DFT results

DFT (r2SCAN) predicts that monoclinic La3Ag4Al2 (space group C2/m, #12) has a colour CIELAB (L*) of 80, a colour CIELAB (a*) of 0.00, a colour CIELAB (b*) of 6 and a colour CIELAB (C*) of 6.
DFT (r2SCAN) predicts that Y3Pt2Zn4 (space group C2/m) has a colour CIELAB (L*) of 83, a colour CIELAB (a*) of -2, a colour CIELAB (b*) of 17 and a colour CIELAB (C*) of 17.
DFT (r2SCAN) predicts that monoclinic Pd8GeBi2 (space group C2/m, #12) has a colour CIELAB (L*) of 80, a colour CIELAB (a*) of 1, a colour CIELAB (b*) of 6 and a colour CIELAB (C*) of 6.
DFT (r2SCAN) predicts that SrMgNi8Sn4 (space group I422) has a colour CIELAB (L*) of 72, a colour CIELAB (a*) of 0.00, a colour CIELAB (b*) of 6 and a colour CIELAB (C*) of 6.
DFT (r2SCAN) predicts that beta-LiSn (space group I41/amd, #141) has a colour CIELAB (L*) of 82, a colour CIELAB (a*) of -1, a colour CIELAB (b*) of -4 and a colour CIELAB (C*) of 4.
DFT (r2SCAN) predicts that orthorhombic V3Mn4Ge (space group Pmmm, #47) has a colour CIELAB (L*) of 76, a colour CIELAB (a*) of 1, a colour CIELAB (b*) of 1 and a colour CIELAB (C*) of 1.
DFT (r2SCAN) gives tetragonal La2CuN2 (space group I4/mmm, #139) a colour CIELAB (L*) of 55, a colour CIELAB (a*) of 3, a colour CIELAB (b*) of 1 and a colour CIELAB (C*) of 3.
DFT (r2SCAN) gives tetragonal SrMg9Ga2 (space group I41/amd, #141) a colour CIELAB (L*) of 90, a colour CIELAB (a*) of 0.00, a colour CIELAB (b*) of -2 and a colour CIELAB (C*) of 2.
DFT (r2SCAN) gives hexagonal Sc3PdAl3Ge2 (space group P-62m, #189) a colour CIELAB (L*) of 77, a colour CIELAB (a*) of -2, a colour CIELAB (b*) of 2 and a colour CIELAB (C*) of 3.
DFT (r2SCAN) gives Y2Cu2Ga3 (space group C2/m) a colour CIELAB (L*) of 77, a colour CIELAB (a*) of 2, a colour CIELAB (b*) of 4 and a colour CIELAB (C*) of 4.
DFT (r2SCAN) predicts that Zr5ZnGe3 (space group P63/mcm) has a colour CIELAB (L*) of 76, a colour CIELAB (a*) of -2, a colour CIELAB (b*) of 4 and a colour CIELAB (C*) of 4.
DFT (r2SCAN) predicts that cubic Ti3Sb (space group Pm-3n, #223) has a colour CIELAB (L*) of 80, a colour CIELAB (a*) of -1, a colour CIELAB (b*) of 9 and a colour CIELAB (C*) of 9.
DFT (r2SCAN) predicts that orthorhombic La2HfCo (space group Pnma, #62) has a colour CIELAB (L*) of 82, a colour CIELAB (a*) of 2, a colour CIELAB (b*) of -2 and a colour CIELAB (C*) of 2.
DFT (r2SCAN) gives monoclinic Rh2Zn (space group C2/m, #12) a colour CIELAB (L*) of 86, a colour CIELAB (a*) of 0.00, a colour CIELAB (b*) of 2 and a colour CIELAB (C*) of 2.
DFT (r2SCAN) gives tetragonal La2Au3Zn4Al (space group P-4m2, #115) a colour CIELAB (L*) of 80, a colour CIELAB (a*) of 1, a colour CIELAB (b*) of 7 and a colour CIELAB (C*) of 7.
DFT (r2SCAN) predicts that cubic WFe4Rh (space group F-43m, #216) has a colour CIELAB (L*) of 83, a colour CIELAB (a*) of -1, a colour CIELAB (b*) of 5 and a colour CIELAB (C*) of 5.
DFT (r2SCAN) predicts that TlMnTeO6 (space group P312) has a colour CIELAB (L*) of 49, a colour CIELAB (a*) of 11, a colour CIELAB (b*) of -9 and a colour CIELAB (C*) of 15.
DFT (r2SCAN) gives TiRhPdGe (space group I-4m2) a colour CIELAB (L*) of 78, a colour CIELAB (a*) of -2, a colour CIELAB (b*) of 1 and a colour CIELAB (C*) of 2.
DFT (r2SCAN) predicts that tetragonal HfIr4Zn2Sn (space group P4/mmm, #123) has a colour CIELAB (L*) of 76, a colour CIELAB (a*) of 3, a colour CIELAB (b*) of 0.00 and a colour CIELAB (C*) of 3.
DFT (r2SCAN) gives tetragonal Mn2FeZn (space group P4mm, #99) a colour CIELAB (L*) of 79, a colour CIELAB (a*) of 6, a colour CIELAB (b*) of 2 and a colour CIELAB (C*) of 6.
DFT (r2SCAN) predicts that cubic Sc4NiGa12 (space group Im-3m, #229) has a colour CIELAB (L*) of 83, a colour CIELAB (a*) of -1, a colour CIELAB (b*) of 0.00 and a colour CIELAB (C*) of 1.
DFT (r2SCAN) gives trigonal BaSrCu2Ge2 (space group P-3m1, #164) a colour CIELAB (L*) of 81, a colour CIELAB (a*) of -6, a colour CIELAB (b*) of 17 and a colour CIELAB (C*) of 18.
DFT (r2SCAN) predicts that Pd4Au3Ga2 (space group C2/m) has a colour CIELAB (L*) of 79, a colour CIELAB (a*) of 3, a colour CIELAB (b*) of 9 and a colour CIELAB (C*) of 9.
DFT (r2SCAN) gives SrAuZn2Al (space group I4mm) a colour CIELAB (L*) of 88, a colour CIELAB (a*) of 3, a colour CIELAB (b*) of 4 and a colour CIELAB (C*) of 5.